With r2SCAN, we obtain for TiCo4Pt3 in I4/mmm (at 9 GPa) (remark: doubtful: two programs disagree under PBEsol) a density of states within about 0.2 eV of the Fermi level of 0.870 states/eV per atom and a largest spin moment on one atom of 1.776 μB.
With AM05+U+SOC, we obtain for BaAuP in I-4m2 (on the lattice of SrAuP) a density of states within about 0.2 eV of the Fermi level of 0.163 states/eV per atom.
Calculations on TaW2Al6 in C222 with r2SCAN yield a density of states within about 0.2 eV of the Fermi level of 0.665 states/eV per atom.
As measured, Mn4N (Pm-3m) has an ordered moment of 0.9 μB (for Mn, face-centre site). Calculations on antiperovskite tetramanganese nitride in Pm-3m, #221 with r2SCAN+rVV10 yield a density of states within about 0.2 eV of the Fermi level of 0.859 states/eV per atom, a spin polarisation near the Fermi level of -58.50 % and a largest spin moment on one atom of 3.954 μB.
With MS-PBEl, we obtain for TiNb2Ir4Al in R-3m a density of states within about 0.2 eV of the Fermi level of 0.713 states/eV per atom.
Calculations on Fe7Ni2 in P-3m1, #164 ((0001) in-plane biaxial strain of +3.6%, no out-of-plane cell relaxation) with HSE06 yield a density of states within about 0.2 eV of the Fermi level of 0.284 states/eV per atom, a spin polarisation near the Fermi level of -15.62 % and a largest spin moment on one atom of 3.264 μB.
Calculations on Ni7CuN2 in P4/mmm with LAK yield a density of states within about 0.2 eV of the Fermi level of 0.834 states/eV per atom, a spin polarisation near the Fermi level of -67.71 % and a largest spin moment on one atom of 1.189 μB.
With PBEsol, we obtain for Cu2AuGaSe4 in I-42m (remark: doubtful: the average over energy may be far from the value at the Fermi level itself, and can even change the other way) a density of states within about 0.2 eV of the Fermi level of 0.602 states/eV per atom.